Calculated properties

[revPBE] Ag2TaNbO6 (Amm2) (remark: without LO-TO splitting): ω_max(Γ) = 837 1/cm